Computed values

formula, symmetry, case, functional, remark, result
a-Ga₂O₃, -, hydroxyl's O at an O vacancy holding two H (charge +2), LAK ΔSCF on r²SCAN geometries, "a learned potential made the glass; without the cell's charged background, about 0.2 eV higher per unit of positive charge", mean O 1s core-level binding-energy shift over 4 sites (relative to the O mean in the defect-free film) 1.40 eV; O 1s core-level binding energy shift relative to the O average in the defect-free film (minimum over 4 sites) 1.18 eV; O 1s core-level binding energy shift relative to the O average in the defect-free film (maximum over 4 sites) 1.73 eV
gaseous Fe(dmbd), -, "name: (2,3-dimethylbutadiene)iron", B2GP-PLYP-D3(BJ)//ωB97X-D3(BJ), not checked against measurements; a ground state's spin is unsure; spin-contaminated; the ion may have a lower form, anion VDE 0.99 eV
beta-silicon nitride, P6₃/m, "substitutional Mg on the Si site complexed with a N-site vacancy (MgSi–VN), most stable geometry for each charge state", HSE, the supercell may bias an open shell's anisotropy; not checked against measurements, "lowest principal elastic dipole moment at charge -2 and EF = Ev (positive sign: defect expands the lattice) 4.9 eV; intermediate principal component of the defect elastic dipole in charge state -2, Fermi energy at the valence-band maximum, positive for a defect that expands the host 13.3 eV; elastic dipole tensor, max. principal value (q = -2, EF at VBM, > 0 for expansion) 16.8 eV"
"RhCl adsorbed on RhSi(011) (MnP type, b < a < c setting) with Si termination", -, -, r²SCAN+rVV10//rev-vdW-DF2, "the same calculation in rev-vdW-DF2 missed its lab check; some starts fell apart, so it may be short-lived", formation energy E_f with respect to solid rhodium and gaseous HCl and H₂ -0.77 eV
OH⁻-induced splitting of the Si–Si linkage in SiH(SiH₃)₂-SiH₃ (a molecular model of silicon) in water with N(CH₃)₄⁺ present, -, "associative reaction path, 1 M etchant as a preformed complex, 3 added explicit waters", PBE0-D3(BJ)/SMD//B3LYP-D4, this method missed its lab check, activation free energy at 25 °C (largest rise from the reactants or any earlier minimum) 60.2 kJ mol⁻¹; per-bond log10 TST rate (rate in s⁻¹) for 1 M preassociated etchant at T = 25 °C 2.3
fluorinated (1̄11)-oriented slab of monoclinic HfO₂ with 18.3 × 10¹⁴ fluorine atoms per cm², -, "etch step *HfF5 + HCl(g) → *HfF5-Cl + H (on 1 F) (HCl splitting its H-Cl bond), 1.31 nm² surface cell", HSE06-D3(BJ)//r²SCAN+rVV10, "not checked against measurements; other bonds change too; the product isn't quite the equation's; the surface is metastable, as it has a lower form", reaction energy relative to the separated reactants -0.13 eV
gaseous Co(CO)4, -, name: tetracarbonylcobalt, B2GP-PLYP-D3(BJ)//ωB97X-D3(BJ), spin-contaminated, first vertical ionization energy 8.21 eV
cubic ruthenium aluminide, Pm3̄m, "vacancy-mediated Ti diffusion, substitutional on the Al site, paired with V_Al", r²SCAN, -, q_Bader(Ti) at the transition state 1.38 e; local magnetic moment on Ti in the transition state 0.0 Bohr magnetons; transition-state relaxation volume 2.0 Å^3; nearest titanium-ruthenium distance at the transition state 2.34 Å
clean (111) surface of copper, -, "reaction HfCl4 → HfCl3* + Cl* at a full inhibitor layer of 3-hexyne (bound by hexyne → C6H9* + ½ H2; 2.7 per nm²), 1.48 nm² surface unit cell, gas-phase pressure of 10 Pa", transition-state theory on r²SCAN+rVV10, "not checked against measurements; the inhibitors move aside, over an unknown barrier; with estimated vibrations", "Ea(from adsorbed state, 250 °C) in the Arrhenius rate law 0.45 eV; log₁₀ of the Arrhenius prefactor for the surface reaction starting from the adsorbed state, in s⁻¹, at 250 °C 13.1; log k (base 10, k in s⁻¹) for the surface reaction from the adsorbed state at 250 °C 8.8; log10(k_−1/s⁻¹) for the reverse step at 250 °C 11.1; log10 of the forward turnover frequency in s⁻¹ at 250 °C, neglecting the reverse reaction 4.0"
tetragonal tungsten disilicide, I4/mmm, "substitutional Ag on the W site (AgW), rich limits from the elemental reference phases or the onset of spontaneous vacancy formation, neglecting secondary compound phases", optB86b-vdW on r²SCAN geometries, not checked against measurements; may not be converged with the cell's size, "Ag impurity formation energy in the W-rich limit, referenced to bulk Ag 3.72 eV; Ag impurity formation energy in the Si-rich limit, referenced to bulk Ag 2.79 eV"
diamond cubic silicon, Fd3̄m, "substitutional Al atom complexed with a vacancy (AlSi–VSi), overall spin moment 0 μB when the defect charge is +1, 1 μB when it is 0", HSE, "such barriers missed their lab check, and real ones can be far lower", "nonradiative electron capture barrier in the Marcus approximation, charge state +1 before capture 1.48 eV; classical barrier to hole trapping by the defect in charge state 0, from configuration-coordinate curves 0.21 eV; activation barrier for capture of a hole at charge 0, Marcus model 0.03 eV"
clean (110) surface of molybdenum, -, "reaction MoCl5 → MoCl4* + Cl* at a full inhibitor layer of hexanethiol (bound by HexSH → C6H13* + S* + ½ H2; 2.6 per nm²), 1.54 nm² supercell", optB88-vdW//r²SCAN+rVV10, "not checked against measurements; its electronic state is in doubt; other bonds change too; the inhibitors move aside, over an unknown barrier", "final-state energy with products adsorbed, relative to reactants at infinite separation -2.80 eV"